First-principles data

HSE06+BSE gives orthorhombic GaAl₄N₅ [Imm2, orthorhombic] (uniaxially strained by +1% along [100]) a n_BSE(589 nm) of 2.238.
G0W0+BSE gives orthorhombic MgZnO₂ [Pmc2₁, orthorhombic] a n_BSE(589 nm) of 1.839.
HSE06+BSE gives monoclinic RbKLaYO₄ [P2/m, monoclinic] a n_BSE(589 nm) of 1.997.
HSE06+BSE predicts that tetragonal NaBaSF [P4/nmm, tetragonal] (uniaxially strained by +3.6% along [001]) has a n_BSE(589 nm) of 2.117.
HSE06+BSE gives orthorhombic MgSiN₂ (uniaxially strained by +1.2% along [100]) a n_BSE(589 nm) of 2.146.
G0W0+BSE predicts that Ba2AlAsO6 [Fm-3m] has a n_BSE(589 nm) of 2.119.
HSE06+BSE predicts that Sr2OS [R-3m] (on the lattice of Ba2OS) has a n_BSE(589 nm) of 2.389.
HSE06+BSE gives rhombohedral AlBN₂ [R3m, rhombohedral] (uniaxially strained by -0.8% along [0001]) a n_BSE(589 nm) of 2.267.
HSE06+BSE gives orthorhombic Zn₄S₃Se [Pmm2, orthorhombic] a n_BSE(589 nm) of 2.739.
HSE06+BSE predicts that monoclinic CaCdAl₈O₁₄ [C2, monoclinic] has a n_BSE(589 nm) of 1.755.
G0W0+BSE gives monoclinic CaTl₂I₄ [C2/m, monoclinic] a n_BSE(589 nm) of 2.325.
HSE06+BSE gives Zn₂SiO₄-II (external pressure of 6 GPa) a n_BSE(589 nm) of 1.832. Experiment gives Zn2SiO4 (willemite, R-3) at ambient pressure a refractive index of 1.691 (at 589 nm).
HSE06+BSE predicts that tetragonal BeMgSe₂ [P-4m2, tetragonal] has a n_BSE(589 nm) of 2.494.
HSE06+BSE gives cubic BaZrO₃ [Pm-3m, cubic] (under +4.5% shear between [110] and [001]) a n_BSE(589 nm) of 2.263.
HSE06+BSE predicts that cubic MgTlCl₃ [Pm-3m, cubic] has a n_BSE(589 nm) of 2.103.
HSE06+BSE predicts that rhombohedral Lu₄SiGe₃O₁₄ [R-3m, rhombohedral] has a n_BSE(589 nm) of 1.996.
HSE06+BSE predicts that tetragonal Ra₂MgF₆ [I4/mmm, tetragonal] (keeping the Ba₂MgF₆ lattice) has a n_BSE(589 nm) of 1.641.
HSE06+BSE predicts that monoclinic Mg₃ZnO₄ [C2/m, monoclinic] (+0.75% (100) biaxial strain) has a n_BSE(589 nm) of 1.915.
HSE06+BSE predicts that cubic ZnLu₂O₄ [Fd-3m, cubic] has a n_BSE(589 nm) of 2.044.
HSE06+BSE predicts that cubic CaSiO₃ perovskite [Pm-3m, cubic] has a n_BSE(589 nm) of 1.941. Experiment gives CaSiO3 (wollastonite, triclinic, P-1) a refractive index of 1.63 (at 589 nm, mean index).
HSE06+BSE predicts that monoclinic Mg₂BrI₃ [Pm, monoclinic] has a n_BSE(589 nm) of 2.209.
HSE06+BSE gives ilmenite-type ZnSnO₃ a n_BSE(589 nm) of 2.131.
HSE06+BSE gives orthorhombic GaAl₇N₈ [Cmmm, orthorhombic] (-1% (001) biaxial strain) a n_BSE(589 nm) of 2.340.
HSE06+BSE gives trigonal Al₃PAs₂ [P3m1, trigonal] (external pressure of 3 GPa) a n_BSE(589 nm) of 3.223.
HSE06+BSE predicts that GeSiO4 [Cmmm] (+1% biaxial strain in the (001) plane) has a n_BSE(589 nm) of 1.958.
HSE06+BSE predicts that Mg2SiGeN4 [Pc] has a n_BSE(589 nm) of 2.223.
G0W0+BSE predicts that cubic diamond (C) (under +3.38% shear between [001] and [110]) has a n_BSE(589 nm) of 2.458. Measurements on unstrained C (diamond, Fd-3m) find a refractive index of 2.42 (at 514.5 nm).
G0W0+BSE gives rhombohedral TeO₃ [R-3c, rhombohedral] (uniaxially strained by +0.8% along [0001]) a n_BSE(589 nm) of 2.087.
HSE06+BSE predicts that γ-H₄NI has a n_BSE(589 nm) of 2.003. Measurements on H4NI (Fm-3m) find a refractive index of 1.701 (at 589 nm).
HSE06+BSE predicts that orthorhombic CaMgY₄O₈ [Amm2, orthorhombic] has a n_BSE(589 nm) of 2.066.
G0W0+BSE predicts that Ruddlesden-Popper Ba₂SnO₄ (uniaxially strained by -1% along [001]) has a n_BSE(589 nm) of 2.078.
HSE06+BSE gives tetragonal Sr₂GeO₄ [I4/mmm, tetragonal] (+1.5% (001) biaxial strain) a n_BSE(589 nm) of 2.052.